Calculated properties

compound, symmetry, case, theory, remark, result
GeO, Pmn2_1, -, r²SCAN+rVV10, -, exfoliation energy 21.9 meV Å⁻²; exfoliation energy 75 meV/atom; exfoliation energy of the unrelaxed monolayer 26.3 meV Å⁻²; ionisation energy of the monolayer 6.15 eV
CoRu7, P-6m2, dilute Sn solute, r²SCAN, it replaces Ru; with a chemical potential of 0.0 eV for the replaced atom, E_sol relative to the pure solute element 0.47 eV